Computed values

compound & system & theory & remark & result \\
\hline
germanium vacancy (V_Ge) in the vicinity of the Ge(001)-HfO$_2$ interface & in Ge, 7.5 Å from interface 1 (upper Ge(001) face in contact with HfO$_2$), site coordinated by 4 Ge & HSE06 & one site in one model; one charge is only metastable; not converged with the cell's size; an unsure charge correction; this method missed its lab check & vertical CTL (-3 → -4) referenced to the Ge VBM 1.13 eV; E$_{relax}$ after vertical transition (-3 → -4) 0.14 eV; vertical CTL (-4 → -3) referenced to the Ge VBM 0.85 eV; E$_{relax}$ after vertical transition (-4 → -3) 0.14 eV; mass-weighted distortion ΔQ (-3/-4) 2.6 amu^½ Å \\
an O vacancy near the interface of GeO2 on Ge(110) & 0.6 Å into the amorphous GeO2 from interface 1, at a site bonded to 2 Ge & HSE06 & one site in one model; one charge is only metastable; this method missed its lab check & vertical CTL (+2 → +1) referenced to the Ge VBM -0.25 eV; E$_{relax}$ after vertical transition (+2 → +1) 0.27 eV; mass-weighted distortion ΔQ (+2/+1) 4.0 amu^½ Å \\